[LAK on r²SCAN geometries] InGaZnO4 quenched into the amorphous state at 270 K ps⁻¹, Zn atom (with a share of the trapped electrons; neighbours O at 1.92, 1.93 and 2.03 Å; nearest metal In at 2.65 Å; 4.23 Å from the defect) at interstitial H (charge -1; as a hydroxyl; nearest metals Ga at 2.5 Å, Zn at 2.6 Å, Zn at 2.7 Å, In at 2.7 Å and Zn at 2.8 Å) (remark: such values missed their lab check; a learned potential made the glass; it may ionize in a larger cell; metals trap two of the electrons, and in HSE06 such forms are almost never as stable as charge +1; includes a lasting rearrangement of the glass): zinc-67 quadrupolar coupling C_Q = -25.0 MHz, electric-field-gradient (EFG) asymmetry η = 0.46
[B3LYP-D4/C-PCM] the second transition state in the aqueous cleavage of the Si-H bond of SiHF2-H by HF2⁻, 3 further explicit waters, etchant at 1 mol/L, associative path; at this point: Si-F forms and H transfer: Si–H distance to the leaving group = 1.491 Å, imaginary-mode frequency νi (magnitude) = 204 cm-1, length of the forming Si–F bond = 2.218 Å, attack angle relative to the bond to the leaving group = 81 degrees
[PBEsol on r²SCAN geometries] Mo atom inserted into amorphous Ti35Al15N50, relaxation started from the biggest holes in the network, averaged over sites (remark: the same calculation in r2SCAN missed its lab check; a learned potential made the glass; the electronic state varies in some hops; single hops understate the barrier to diffusion): single-hop diffusion barrier, easiest hop = 2.12 eV, formation energy of the saddle-point configuration of the lowest-barrier hop, with μ_Mo = E(bulk Mo) = 2.86 eV
[r²SCAN-D4//PBE0-D3(BJ)] the gas-phase reaction HfI4 + H2S → HfI3(SH) + HI (remark: not checked against measurements; the barrier from the reactants' complex may be much higher): one-step barrier height in enthalpy at 298 K with respect to the free reactants = 54.1 kJ/mol
[HSE] silicon (Si), interstitial Cu adjacent to Zn at a substitutional site, charge +1, spin 1, about C3v symmetry, nucleus: Si with 4 Si at 2.35 to 2.37 Å, 2.35 Å from the atom with the most spin, mean of 6 alike (remark: the ground state is unsure; probably depends on the cell's size): atomic spin population (Voronoi partitioning) = 0.031 electrons, site-projected net spin of p character (PAW sphere) = 0.011 electrons, d contribution to the site's PAW-sphere spin magnetisation = 0.003 electrons
[ωB97M-V/C-PCM//B3LYP-D4] combined attack of H3PO4(aq) and H3O⁺(aq) that cleaves the Si–N bond in silicon nitride modeled as the cluster Si(NH2)2F-NHSiH3, explicit solvation by 3 extra waters, 1 molar etchant in preassociated form, associative channel (remark: this method missed its lab check): TS4 Gibbs energy ΔG referenced to the separate reactants at 25 °C (transfer of hydrogen) = -85.5 kJ/mol, Gibbs free energy of the fourth intermediate (adduct) relative to the separated reactants at 25 °C = -112.6 kJ/mol, free energy of intermediate 5 (adduct) at 25 °C with respect to the separated reactants = -141.3 kJ/mol, G_rel of the 6th TS (Si–N bond scission, T = 25 °C, zero at separated reactants) = -92.8 kJ/mol, relative Gibbs energy of the post-reaction complex (25 °C, separated reactants as zero) = -124.0 kJ/mol
[PBEsol on rescaled r²SCAN geometries (VASP)] boron phosphide (BP) in No. 216, Si substituting for B at the (111) coherent twin boundary, rotational twin, defect charge q = +1 (remark: not checked against measurements; uncertain by about 0.005 eV from the potential step across the fault): dopant segregation energy at the site closest to the fault plane, taken from the side of the polar fault with the lower dopant energy, negative values meaning segregation is favored = -0.047 eV
[ωB97M-V/SMD//B3LYP-D4] third transition state in the aqueous cleavage of the Si-N bond of SiF2-NH in the ring SiF2NH(SiH2NH)2 (a cluster model of silicon nitride) by F⁻, 3 further explicit waters, etchant at 1 mol/L, associative path; at this point: Si-F forms: Wiberg bond order between the central Si and the leaving N = 0.45, intrinsic atomic orbital (IAO) charge on the Si center = 1.87 e, partial charge on the leaving nitrogen from intrinsic atomic orbital analysis = -0.94 e, Wiberg index of the developing Si···F bond = 0.15
[r²SCAN] theta-copper dialuminide in No. 140, Au substituting for Al (remark: not checked against measurements): relaxation volume ΔV_rel = 1.1 Å3, formation energy sensitivity to equibiaxial tensile strain in the (001) plane, ∂E_form/∂ε = -60 meV/%, dE_f/dε (uniaxial stress ∥ [100], tensile ε > 0) = -19 meV/%
[r²SCAN+rVV10 with HSE06 band edges] 2H-tungsten disulphide, Y substituting for W (remark: a charge may not be stable; less sure for a partly filled d or f shell; this method missed its lab check): (-2/-3) triple acceptor level above the valence band = 1.53 eV, (-2/-3) triple acceptor level below the conduction band = 0.05 eV
[PBEsol ΔSCF on r²SCAN+rVV10 geometries] bare (110)-oriented tungsten surface, C atom (in C3H9Si; bonded to 3 H and Si) of reacted SiMe3Cl (split into C3H9Si (on W) and Cl (on W)), 0.88 nm⁻² coverage (remark: not checked against measurements; other products may be lower): C 1s XPS chemical shift vs. C bonded to 3 H and Si in TMCS vapor with the work function of the adsorbate-free surface added = -1.48 eV
[r²SCAN + T-matrix and Boltzmann transport] C in Fd-3m, Pd on C's site, charge +1, 1 unpaired electron, no free-carrier scattering, 1e20 defects/cm³ (remark: this method missed its lab check on dopants that give free carriers; leaves out scattering by the defect's spin or reorientation; rough, as its spin state depends on the k-points): mean phonon scattering rate at 4 THz due solely to defect-induced IFC changes = 3.5 ns⁻¹, mean phonon scattering rate at 6 THz due solely to defect-induced IFC changes = 35 ns⁻¹, mean phonon scattering rate at 8 THz due solely to defect-induced IFC changes = 370 ns⁻¹, mean phonon scattering rate at 12 THz due solely to defect-induced IFC changes = 160 ns⁻¹, mean phonon scattering rate at 16 THz due solely to defect-induced IFC changes = 140 ns⁻¹, mean phonon scattering rate at 24 THz due solely to defect-induced IFC changes = 100 ns⁻¹
[rev-vdW-DF2] Sb_B in free-standing monolayer h-BN (remark: depends on the cell's size; a lower bound, as the guest's own compounds aren't counted; not checked against measurements): formation enthalpy of the neutral defect in the B-rich limit, with the Sb chemical potential set by solid Sb = 4.55 eV, formation enthalpy of the neutral defect in the N-rich limit, with the Sb chemical potential set by solid Sb = 2.00 eV
[RPBE//r²SCAN+rVV10] TiN(111), with a full layer of O in the places of the next N, and H on one O in three, reaction O-H* + MoO2Cl2 → O-MoOCl2(OH)*, 0.93 nm² cell (remark: not checked against measurements): adsorbed-product state energy with respect to the isolated reactants = -0.05 eV
[DD-RSH-CAM] B-niobium(V) oxide, As substituting for O, 8f Wyckoff site, 2 Nb neighbours, mean distance 1.94 Å (remark: a lower state may be missing; an unsure finite-size correction; this method missed its lab check): (+5/+3) transition level above the valence band = 3.81 eV, (+5/+3) transition level below the conduction band = 1.16 eV
[ωB97X-D3(BJ)] gaseous ZnH(NEt2)⁺, doublet, cation of: (diethylamido)hydridozinc: center-to-ligand Zn-H separation = 1.510 Å, Zn–N distance = 1.948 Å, H–Zn–N angle = 180 degrees